Computed values

## bare monoclinic ZrO2(-111), surface O atom (bonded to 3 Zr, and to Sn of the adsorbate; 0.4 Å below the adsorbate-free surface's top heavy atom) beside intact adsorbed Sn(NMe2)4, coverage 0.75 per nm²
PBEsol ΔSCF on r2SCAN+rVV10 geometries results
remark: its lab check passed, but had no case like this
O 1s binding energy (referenced to the vacuum level of the adsorbate-free surface, calibrated to one measured line): 535.08 eV
ΔBE(O 1s) vs. the substrate peak: -0.26 eV

## SiO2 (amorphous, 4.1 surface OH per nm²), surface O atom (bonded to Si, and to Al of the adsorbate; 0.1 Å above the adsorbate-free surface's top heavy atom) beside the adsorbed product of the step O-H* + AlMe2(OiPr) → O-AlMe(OiPr)* + CH4, coverage 0.69 per nm²
PBEsol ΔSCF on r2SCAN+rVV10 geometries results
remark: its lab check passed, but had no case like this; one small patch, and a learned potential made the glass; the surface is metastable, as it has a lower form; the product may have lower forms
O 1s binding energy (referenced to the vacuum level of the adsorbate-free surface, calibrated to one measured line): 537.12 eV
ΔBE(O 1s) vs. the substrate peak: -1.04 eV

## hydroxylated monoclinic HfO2 (-111) facet with 2.3 terminal OH and 2.3 μ-OH groups per nm², surface O atom (bonded to 3 Hf, and to Ge of the adsorbate; 1.3 Å below the adsorbate-free surface's top heavy atom) beside reacted GeCl4 (split into Cl3Ge (on Hf and O) and Cl (on Hf)), coverage 0.76 per nm²
PBEsol ΔSCF on r2SCAN+rVV10 geometries results
remark: its lab check passed, but had no case like this; other products may be lower
O 1s binding energy (referenced to the vacuum level of the adsorbate-free surface, calibrated to one measured line): 535.24 eV
ΔBE(O 1s) vs. the substrate peak: -0.11 eV

## fluorinated wurtzite ZnO(10-10), with 11.9 F per nm², surface O atom (bonded to 3 Zn; 2.7 Å below the adsorbate-free surface's top heavy atom) beside intact adsorbed SiMe2(NMe2)2, coverage 0.75 per nm²
HSE06 ΔSCF on r2SCAN+rVV10 geometries results
remark: its lab check passed, but had no case like this; the surface is metastable, as it has a lower form; a bond of the surface opens
O 1s binding energy (referenced to the vacuum level of the adsorbate-free surface, calibrated to one measured line): 536.54 eV
ΔBE(O 1s) vs. the substrate peak: -0.71 eV

## Al2O3 (amorphous, 7.2 surface OH per nm²), surface O atom (bonded to 2 Al; 4.8 Å below the adsorbate-free surface's top heavy atom) beside the adsorbed product of the step O-H* + InMe3 → O-InMe2* + CH4, coverage 0.90 per nm²
PBEsol ΔSCF on r2SCAN+rVV10 geometries results
remark: its lab check passed, but had no case like this; one small patch, and a learned potential made the glass; the surface is metastable, as it has a lower form; the product may have lower forms
O 1s binding energy (referenced to the vacuum level of the adsorbate-free surface, calibrated to one measured line): 534.76 eV
ΔBE(O 1s) vs. the substrate peak: -1.28 eV

## OH-terminated anatase TiO2(001) (4.7 terminal OH nm⁻²), O atom (bonded to C, and to Ti of the surface; accepting an H bond from O) of intact adsorbed acetylacetone (enol), coverage 0.78 per nm²
r2SCAN ΔSCF on r2SCAN+rVV10 geometries results
remark: the real surface's full reconstruction is left out
O 1s binding energy (referenced to the vacuum level of the adsorbate-free surface, calibrated to one measured line): 537.58 eV
ΔBE(O 1s) vs. the substrate peak: 1.93 eV
O 1s CLS in the initial-state approximation, relative to the substrate peak: 0.66 eV
relaxation contribution to the O 1s chemical shift with respect to the substrate peak: 1.27 eV

## clean (0001) surface of hexagonal La2O3, O atom (bonded to Mo, and to La of the surface; one of 2 alike) of intact adsorbed MoO2Cl2, coverage 0.83 per nm²
r2SCAN ΔSCF on r2SCAN+rVV10 geometries results
remark: its lab check passed, but had no case like this; a little less sure, as it converged slowly
O 1s binding energy (referenced to the vacuum level of the adsorbate-free surface, calibrated to one measured line): 535.43 eV